rhombohedral LaGaO3 (R-3c), Hg substituting for Ga, 1 in 6
functional: SCAN+rVV10
remark: doubtful: it includes the strain energy of another functional's geometry
energy of substitution: 7.05 eV

CdHgZnS3 (Pmm2), Au substituting for Zn (site 2 of 2), 1 in 4
functional: AM05
remark: doubtful: it includes the strain energy of another functional's geometry
energy of substitution: 2.65 eV